Calculated properties

Q: What does PBEsol give for cubic thallium(I) telluride (Tl2Te) (#225)?
A: The density is 7.88 g cm⁻³ and the D(EF) is 0.03 per eV per atom.